Relaxed structures from a DFT study of these cases:
- an O vacancy with added Cl near the interface of amorphous Al2O3 on ZnO(11-20)
- an O vacancy near the interface of amorphous Al2O3 on ZnO(11-20)

They can include metastable forms and reference structures, such as a clean host or a free molecule. Learned potentials proposed many of the starting structures, and made any amorphous part.

A periodic cell (Al50ClO138Zn64, charge +1), relaxed in HSE06:
253
Lattice="11.2082 0 0 0 10.4233 0 0 0 24.4161" pbc="T T T"
Zn 7.517 2.719 0.243
O 3.941 7.174 0.496
O 9.688 1.756 0.576
Zn 3.831 5.17 0.599
O 7.556 10.058 0.568
Zn 9.55 10.223 0.574
O 1.862 4.635 0.741
O 7.554 4.625 0.7
O 3.781 2.095 0.83
Zn 1.863 2.636 0.778
O 9.467 7.298 0.815
Zn 1.99 7.926 0.752
Zn 7.626 7.94 0.794
O 2.001 9.825 0.801
Zn 3.745 0.085 0.91
Zn 9.313 5.265 0.922
O 6.722 2.1 2.196
Zn 4.829 7.825 2.237
Zn 6.728 0.144 2.278
Zn 10.353 2.541 2.251
O 4.731 4.665 2.275
Zn 6.642 5.22 2.253
O 6.684 7.222 2.341
O 4.873 9.817 2.323
O 10.385 9.792 2.328
Zn 1.036 10.42 2.341
O 1.046 1.988 2.383
Zn 4.878 2.697 2.381
O 10.406 4.542 2.364
O 1.122 7.199 2.416
Zn 10.477 7.836 2.403
Zn 1.037 5.246 2.455
Zn 3.91 0.004 3.944
Zn 9.485 0.006 3.944
O 3.913 1.991 3.949
O 9.483 1.986 3.931
Zn 7.62 2.644 3.853
O 7.588 4.618 3.929
Zn 3.878 5.245 3.945
O 3.914 7.225 3.892
O 7.617 9.814 3.884
Zn 2.031 2.592 3.977
O 2.025 4.575 3.999
Zn 9.465 5.188 3.99
O 9.489 7.171 3.975
Zn 7.623 7.825 3.952
Zn 2.049 7.856 4.001
O 2.034 9.828 3.978
Zn 6.719 0.006 5.519
O 6.724 1.988 5.525
Zn 10.441 2.587 5.541
Zn 4.845 7.817 5.526
O 1.107 1.975 5.613
Zn 4.853 2.611 5.561
O 4.825 4.593 5.557
O 10.436 4.567 5.595
Zn 1.095 5.197 5.617
Zn 6.699 5.212 5.561
O 1.107 7.18 5.607
O 6.707 7.194 5.591
Zn 10.442 7.804 5.564
O 4.852 9.795 5.553
O 10.438 9.787 5.565
Zn 1.097 10.419 5.59
Zn 7.67 2.588 7.139
O 7.66 9.777 7.136
O 3.935 1.968 7.193
O 9.539 1.956 7.196
Zn 2.06 2.585 7.221
O 2.046 4.564 7.231
O 7.643 4.569 7.184
Zn 3.913 5.194 7.189
Zn 9.52 5.171 7.227
O 3.925 7.176 7.163
O 9.505 7.153 7.177
Zn 2.055 7.795 7.208
Zn 7.646 7.798 7.202
O 2.052 9.776 7.203
Zn 3.918 10.411 7.157
Zn 9.527 10.4 7.198
Zn 10.471 7.783 8.736
Zn 6.746 10.402 8.745
O 6.78 1.961 8.808
Zn 10.49 2.546 8.805
Zn 4.905 2.581 8.785
O 4.865 4.559 8.811
Zn 6.733 5.189 8.803
O 1.119 7.135 8.839
Zn 4.874 7.802 8.756
O 4.873 9.779 8.773
O 10.478 9.759 8.826
Zn 1.129 10.4 8.818
O 1.164 1.956 8.885
O 10.456 4.526 8.857
Zn 1.121 5.146 8.861
O 6.736 7.171 8.88
O 3.91 7.107 10.343
O 7.743 9.694 10.298
Zn 3.899 10.421 10.348
O 4.001 1.972 10.428
Zn 7.746 2.628 10.38
O 7.661 4.61 10.435
Zn 3.94 5.119 10.435
O 9.581 7.107 10.357
Zn 2.073 7.76 10.406
O 2.054 9.724 10.419
O 9.593 1.883 10.454
Zn 2.122 2.556 10.505
O 2.057 4.546 10.494
Zn 9.573 5.094 10.522
Zn 7.713 7.745 10.473
Zn 9.598 10.325 10.496
Zn 10.613 7.766 11.863
O 4.957 9.785 11.905
Zn 6.851 10.345 11.875
O 6.804 1.888 12.016
Zn 10.674 2.309 12.039
Zn 4.691 7.757 11.958
Zn 4.884 2.514 12.107
O 10.564 4.296 12.113
O 4.939 4.54 12.11
O 1.37 1.777 12.194
Zn 1.188 5.059 12.225
Zn 6.845 5.192 12.175
O 1.238 7.146 12.224
O 10.527 9.665 12.196
Zn 1.251 10.249 12.178
O 6.492 7.243 12.418
Cl 9.049 6.601 13.111
O 8.059 4.073 13.203
O 2.729 9.361 13.22
O 7.99 9.455 13.213
O 9.331 1.528 13.449
Al 7.766 2.394 13.435
O 2.491 4.132 13.393
O 3.714 6.752 13.42
O 3.81 1.549 13.472
Al 4.219 10.261 13.495
Al 4.009 5.009 13.595
Al 2.272 7.731 13.603
Al 9.777 4.583 13.747
Al 2.219 2.367 13.835
Al 6.889 8.256 13.863
Al 9.588 9.916 13.92
O 0.558 2.863 14.379
O 0.167 5.508 14.408
O 5.696 9.655 14.402
O 11.113 0.225 14.616
O 6.705 1.936 14.778
Al 10.411 1.887 14.906
O 4.906 4.211 14.869
O 9.94 8.345 14.894
O 1.353 8.09 15.101
O 9.517 3.589 15.192
Al 11.124 7.058 15.214
Al 6.819 0.26 15.401
Al 1.26 4.314 15.357
O 7.339 7.475 15.409
O 8.561 10.402 15.551
O 2.421 0.345 15.726
Al 0.979 9.827 15.745
O 2.513 2.949 15.764
O 2.697 5.506 15.75
Al 6.147 3.211 15.94
O 6.864 4.858 16.249
Al 3.768 4.129 16.272
O 4.877 7.701 16.328
Al 8.904 7.781 16.26
Al 6.198 6.489 16.508
O 10.203 1.734 16.671
O 10.228 6.614 16.657
Al 3.15 1.481 16.881
O 4.643 2.669 16.933
Al 9.995 3.474 16.891
O 0.358 4.326 16.931
O 6.271 0.075 17.038
Al 3.381 6.722 17
Al 9.453 0.127 17.132
O 11.098 9.686 17.235
O 7.279 2.719 17.311
O 4.568 5.383 17.45
O 1.676 6.829 17.736
O 8.686 8.784 17.677
Al 4.973 9.094 17.652
O 3.897 0.041 17.866
Al 7.428 4.553 17.905
Al 0.132 5.904 18.017
O 7.171 6.571 18.019
Al 7 1.248 18.217
O 9.183 4.408 18.175
O 2.14 1.61 18.44
O 3.852 7.853 18.436
O 8.646 0.722 18.629
O 2.776 4.173 18.84
Al 7.569 8.082 18.872
Al 11.096 9.013 18.892
Al 4.502 4.496 19.03
Al 1.312 3.071 19.1
O 10.652 7.301 19.145
O 6.122 9.105 19.124
Al 2.805 0.151 19.22
O 6.253 4.145 19.206
Al 2.328 7.654 19.165
O 1.619 9.247 19.329
O 10.847 2.4 19.352
O 0.376 4.755 19.433
Al 9.955 3.951 19.777
O 6.268 1.474 19.898
Al 9.671 1.265 20.086
O 10.374 9.957 20.199
O 8.631 2.769 20.312
Al 5.711 10.259 20.437
Al 6.958 3.128 20.512
O 2.162 6.64 20.495
O 8.127 7.734 20.493
Al 2.317 4.815 20.674
Al 9.765 6.96 20.673
O 3.91 10.314 20.653
O 4.184 4.739 20.765
O 1.774 3.048 20.86
O 9.45 5.23 20.913
O 6.86 4.376 21.789
O 11.023 7.625 21.768
O 6.631 9.655 21.816
O 1.381 0.178 22.014
O 10.146 1.197 21.962
Al 10.877 9.954 21.959
Al 5.274 5.081 22.093
O 5.448 6.84 22.134
Al 1.593 7.096 22.148
Al 7.086 7.786 22.103
Al 1.646 1.98 22.198
Al 3.131 10.118 22.334
O 1.832 5.275 22.367
Al 8.634 4.944 22.509
O 2.923 8.28 22.523
O 3.294 1.58 22.714
O 8.476 6.797 22.76
O 8.772 3.303 23.101
Al 10.118 2.287 23.364
Al 4.571 7.928 23.389
O 10.171 9.234 23.429
O 0.674 2.781 23.485
O 4.62 4.17 23.485
Al 10.226 7.372 23.54
O 6.118 1.575 23.618
O 10.297 5.322 23.584
O 4.513 9.812 23.555
Al 6.356 10.166 23.585
Al 4.551 2.396 23.657
Al 0.838 5.088 23.765
O 6.383 8.254 23.783
O 0.869 6.991 23.906

A periodic cell (Al50O139Zn64), relaxed in r2SCAN:
253
Lattice="11.2082 0 0 0 10.4233 0 0 0 24.4161" pbc="T T T"
Zn 7.5 2.733 0.258
O 3.925 7.188 0.515
O 9.697 1.753 0.589
Zn 3.815 5.188 0.619
O 7.556 10.081 0.581
Zn 9.552 10.221 0.586
O 7.532 4.635 0.723
Zn 1.853 2.645 0.795
O 1.853 4.643 0.754
O 9.46 7.306 0.84
Zn 1.966 7.935 0.765
Zn 7.621 7.954 0.813
O 1.981 9.838 0.808
Zn 3.727 0.097 0.936
O 3.772 2.107 0.851
Zn 9.293 5.273 0.94
O 6.717 2.109 2.194
Zn 6.726 0.152 2.294
Zn 10.338 2.546 2.262
O 4.715 4.676 2.291
Zn 6.624 5.238 2.274
Zn 4.812 7.834 2.253
O 4.869 9.825 2.334
O 10.372 9.794 2.346
Zn 1.021 0.002 2.358
O 1.035 1.992 2.396
Zn 4.874 2.71 2.401
O 10.395 4.545 2.376
O 1.112 7.205 2.433
O 6.672 7.236 2.361
Zn 10.464 7.837 2.437
Zn 1.025 5.253 2.47
O 9.471 1.987 3.939
Zn 7.61 2.65 3.859
O 7.574 4.623 3.935
O 3.901 7.232 3.905
O 7.607 9.816 3.892
Zn 3.898 0.008 3.957
Zn 9.476 0.007 3.97
O 3.903 1.993 3.956
Zn 2.022 2.595 3.992
O 2.012 4.576 4.01
Zn 9.452 5.192 4.006
Zn 3.861 5.254 3.963
O 9.477 7.174 4.01
Zn 7.611 7.83 3.979
Zn 2.033 7.859 4.029
O 2.023 9.831 3.987
Zn 6.709 0.004 5.533
O 6.715 1.986 5.519
Zn 4.831 7.817 5.548
O 1.097 1.97 5.617
Zn 4.845 2.612 5.575
Zn 10.431 2.583 5.556
O 4.812 4.592 5.561
O 10.422 4.563 5.601
Zn 1.08 5.194 5.637
Zn 6.686 5.215 5.572
O 1.089 7.175 5.623
O 6.696 7.195 5.613
Zn 10.423 7.798 5.619
O 4.842 9.794 5.556
O 10.425 9.78 5.581
Zn 1.083 10.414 5.607
Zn 7.667 2.58 7.138
O 7.655 9.765 7.131
O 9.531 1.935 7.196
O 3.925 1.959 7.191
Zn 2.05 2.575 7.234
O 2.033 4.553 7.236
O 7.635 4.559 7.173
Zn 3.896 5.189 7.201
Zn 9.511 5.165 7.243
O 9.495 7.147 7.236
O 3.9 7.169 7.169
Zn 2.024 7.783 7.246
Zn 7.633 7.789 7.241
O 2.039 9.763 7.205
Zn 3.901 10.402 7.167
Zn 9.524 10.377 7.236
O 6.772 1.942 8.79
Zn 10.49 2.52 8.813
Zn 4.9 2.567 8.792
O 4.854 4.544 8.803
O 10.453 4.501 8.843
Zn 6.718 5.186 8.795
Zn 4.852 7.79 8.771
O 10.47 9.72 8.844
O 4.868 9.766 8.763
Zn 1.118 10.372 8.838
Zn 6.74 10.384 8.75
O 1.163 1.93 8.881
Zn 1.116 5.125 8.89
O 1.089 7.11 8.853
O 6.718 7.165 8.902
Zn 10.43 7.741 8.857
O 7.748 9.686 10.281
O 9.601 1.839 10.444
O 4.008 1.944 10.427
Zn 7.766 2.6 10.351
O 7.668 4.574 10.385
Zn 3.919 5.098 10.437
O 3.905 7.087 10.352
O 2.061 9.691 10.409
Zn 3.891 10.39 10.353
Zn 2.123 2.538 10.512
O 2.046 4.519 10.504
Zn 9.577 5.06 10.521
O 9.509 7.057 10.474
Zn 2.03 7.718 10.453
Zn 7.666 7.74 10.54
Zn 9.62 10.268 10.549
O 4.997 9.733 11.871
Zn 6.873 10.377 11.862
O 6.826 1.917 12.002
Zn 10.697 2.319 12.022
Zn 4.742 7.71 11.958
Zn 4.896 2.51 12.101
O 10.553 4.29 12.072
O 4.989 4.538 12.068
Zn 6.866 5.218 12.108
Zn 10.401 7.605 12.122
O 1.376 1.711 12.164
O 1.218 7.119 12.19
O 10.526 9.584 12.207
Zn 1.226 10.17 12.181
Zn 1.187 5.046 12.306
O 6.62 7.217 12.385
O 8.03 9.45 13.149
O 8.057 4.182 13.165
O 2.754 9.305 13.194
O 2.604 4.037 13.293
O 9.337 1.57 13.41
Al 7.795 2.482 13.411
O 3.741 6.725 13.4
O 3.846 1.491 13.453
O 9.604 6.528 13.516
Al 4.245 10.2 13.463
Al 4.056 4.979 13.564
Al 2.247 7.674 13.578
Al 9.747 4.772 13.669
Al 2.252 2.322 13.777
Al 6.987 8.238 13.843
Al 9.585 9.965 13.91
O 0.4 5.422 14.341
O 0.638 2.828 14.366
O 5.742 9.641 14.369
O 11.121 0.269 14.58
O 6.721 1.981 14.74
Al 10.438 1.937 14.859
O 4.949 4.202 14.856
Al 10.887 6.984 14.854
O 1.206 8.041 14.972
O 9.887 8.498 14.954
O 9.567 3.668 15.1
Al 6.803 0.299 15.375
Al 1.309 4.28 15.371
O 7.363 7.455 15.39
O 8.534 0.079 15.526
O 2.406 0.257 15.746
Al 0.931 9.753 15.682
O 2.561 2.916 15.77
O 2.755 5.47 15.753
Al 6.183 3.224 15.927
O 6.899 4.868 16.241
Al 3.815 4.105 16.267
O 4.887 7.707 16.317
Al 8.927 7.778 16.254
Al 6.218 6.497 16.487
O 10.23 6.569 16.512
O 10.184 1.797 16.63
Al 9.974 3.539 16.815
Al 3.144 1.448 16.852
O 4.688 2.648 16.929
O 0.384 4.302 16.932
O 6.261 0.089 17.018
Al 3.4 6.706 16.987
Al 9.454 0.176 17.087
O 11.088 9.735 17.226
O 7.306 2.735 17.308
O 4.609 5.381 17.449
Al 4.979 9.097 17.644
O 1.701 6.843 17.715
O 8.677 8.794 17.66
O 3.908 0.044 17.884
Al 7.437 4.577 17.908
Al 0.139 5.933 17.912
O 7.169 6.578 18.027
Al 6.996 1.26 18.2
O 9.196 4.438 18.156
O 2.14 1.623 18.425
O 3.88 7.843 18.447
O 8.648 0.738 18.613
O 2.787 4.194 18.829
Al 7.577 8.096 18.868
Al 11.095 9.045 18.861
Al 4.514 4.514 19.032
Al 1.308 3.096 19.055
O 10.645 7.32 19.08
Al 2.338 7.665 19.147
O 6.132 9.123 19.126
Al 2.798 0.169 19.219
O 6.265 4.159 19.214
O 1.619 9.257 19.326
O 10.856 2.412 19.361
O 0.383 4.795 19.402
Al 9.971 3.974 19.754
O 6.271 1.486 19.897
Al 9.668 1.281 20.07
O 10.373 9.967 20.195
O 8.636 2.793 20.312
Al 5.708 10.273 20.436
Al 6.96 3.138 20.515
O 2.162 6.665 20.495
O 8.142 7.744 20.497
Al 9.791 6.969 20.619
Al 2.299 4.835 20.651
O 3.904 10.331 20.666
O 1.768 3.065 20.84
O 4.178 4.753 20.771
O 9.457 5.247 20.912
O 6.855 4.393 21.798
O 11.014 7.628 21.758
O 6.625 9.669 21.828
O 1.368 0.201 22.024
O 10.126 1.205 21.971
Al 10.864 9.964 21.957
Al 5.264 5.099 22.101
O 5.438 6.861 22.144
Al 1.586 7.106 22.149
Al 7.086 7.8 22.114
Al 1.637 2.012 22.189
Al 3.12 10.139 22.344
O 1.818 5.282 22.361
Al 8.624 4.958 22.507
O 2.91 8.297 22.54
O 3.282 1.61 22.726
O 8.447 6.8 22.798
O 8.754 3.316 23.124
Al 10.104 2.295 23.372
Al 4.559 7.945 23.406
O 10.16 9.235 23.433
O 0.661 2.823 23.483
O 4.61 4.195 23.504
Al 10.21 7.37 23.546
O 6.11 1.596 23.628
O 10.281 5.331 23.596
O 4.5 9.835 23.574
Al 6.347 10.184 23.6
Al 4.54 2.419 23.674
Al 0.826 5.071 23.763
O 6.372 8.272 23.807
O 0.858 6.995 23.913
